DFT results

[rev-vdW-DF2//r²SCAN+rVV10] β-ZrF4(100) with one added ZrF4 unit, reaction ZrI2* + F* + SiI4(g) → ZrI3* + SiFI3(g) at the added Zr atom (originally bonded to 6 F), 1.54 nm² cell (remark: not checked against measurements): reaction energy ΔE for taking up the ligand = -0.08 eV
[DD-PBE0 on HSE06 geometries] HfSiO4 in I41/amd, Co on Hf's site, charge -2, spin 3/2, about Cs symmetry, nucleus: Co with 6 O at 2.05 to 2.33 Å, part of the defect and with the most spin: atomic spin population (Voronoi partitioning) = 2.815 electrons
[DD-r²SCAN] zinc-blende gallium(III) arsenide, Te(As)-V(Ga), net spin 2 μB at charge 0 and 1 μB at charge -1 (remark: such values missed their lab check): photon energy of vertical emission on electron capture at charge 0, if radiative = 0.85 eV, vertical absorption energy for exciting a valence band electron to the defect at charge 0 = 0.50 eV
[r2SCAN meta-GGA] amorphous gallium-zinc oxide (2:1 Ga:Zn), Ga atom (neighbours O at 1.85, 1.86, 1.90 and 1.92 Å; nearest metal Ga at 2.87 Å; 1.82 Å from the defect) at an O vacancy (charge +2; the missing O was bonded to 2 Ga and 1 Zn; nearest metals Ga at 1.8 Å, Zn at 2.3 Å, Ga at 2.4 Å, Ga at 3.1 Å and Ga at 3.1 Å) (remark: such values missed their lab check; a learned potential made the glass): ⁷¹Ga quadrupole coupling C_Q (eQV_zz/h) = 33.6 MHz, quadrupolar asymmetry parameter η_Q = 0.13